DFT results

| Formula | System | Method | Remark | Result |
|---|---|---|---|---|
| bare Cu(111) slab | C atom (in C11H10Co2O5; bonded to 2 C and 2 Co) of the adsorbed product of the step CCTBA → CO* + C11H10Co2O5* (CCTBA dissociates at its Co-C bond), coverage 1.14 per nm² | r²SCAN+rVV10 | the product may have lower forms | shortest bond length C-C 1.33 Å; longest bond length C-C 1.51 Å; shortest bond length C-Co 1.93 Å; longest bond length C-Co 2.16 Å; height above the adsorbate-free surface's top heavy atom 3.6 Å |
| bare Pt(111) slab | C atom (in C12H9Co2O6; bonded to 4 C) of reacted dicobalt hexacarbonyl tert-butylacetylene (split into C12H9Co2O6 (on Pt) and H (on Pt)), coverage 0.94 per nm² | r²SCAN+rVV10 | other products may be lower | shortest bond length C-C 1.52 Å; longest bond length C-C 1.54 Å; height above the adsorbate-free surface's top heavy atom 3.1 Å |